1. LaPd3(110)/cubic ZnS(110) stack: r2SCAN+rVV10 with HSE06 band edges (remark: this method failed a lab check: a barrier's change between two metals on one substrate) electron barrier height 1.50 eV, hole barrier height 1.91 eV
2. Rh(001)/BeO(11−20): r2SCAN+rVV10 interfacial separation 2.14 Å
3. Mg(0001) contact to SnO monolayer: r2SCAN+rVV10 Wad (unrelaxed) 0.328 J m-2, interfacial spacing 2.93 Å, contact work function 3.90 eV, vacuum-level shift ΔE_vac upon sheet adsorption -0.232 eV
4. P-6m2 NbN(10-10) on F-43m BeS(110): r2SCAN+rVV10 with HSE06 band edges (remark: this method failed a lab check: a barrier's change between two metals on one substrate) electron barrier height 2.00 eV, hole barrier height 2.08 eV
5. InxGa1−xAs (x = 0.6875)/InAs1−xPx (x = 0.75) interface, strained to In0.625Al0.375As (001): HSE06 + SOC CBO (InAs0.25P0.75 − In0.6875Ga0.3125As) 0.303 eV, VBO (In0.6875Ga0.3125As − InAs0.25P0.75) 0.316 eV, calculated band gap of In0.6875Ga0.3125As 0.464 eV, calculated band gap of InAs0.25P0.75 1.08 eV
6. Zr3Re3OsBe2 (P4322), (112) surface: r2SCAN surface energy per unit area 2.7 J m-2
7. film of MnRu on amorphous ZrO2: r2SCAN (remark: a learned potential made the glass; this method failed a lab check: effective work function on HfO₂) effective work function 4.40 eV
8. Y on InAlAs2(110): r2SCAN interface energy -2.82 J m-2
9. cubic ZnS(110)/La2Hf2O7(110) stack: r2SCAN+rVV10 ideal work of separation 0.781 J m-2, smallest cross-interface atomic separation 1.97 Å, dipole potential step across the interface 1.51 eV
10. Er2RuIr (Fm-3m), (211) surface: r2SCAN E_vac − EF 3.3 eV
11. CdBr2(0001) [4H polytype]/Pb3O4(110) stack: r2SCAN+rVV10 with HSE06 band edges VBO (CdBr2 − Pb3O4) -2.22 eV, CBO (CdBr2 − Pb3O4) -0.0712 eV
12. PbHfxTi1−xO3 (x = 0.25)/CaSnO3 interface, strained to BaHf0.25Ti0.75O3 (001): a dielectric-dependent hybrid + SOC VBO (PbHf0.25Ti0.75O3 − CaSnO3) 1.74 eV, calculated band gap of PbHf0.25Ti0.75O3 2.48 eV, calculated band gap of CaSnO3 4.60 eV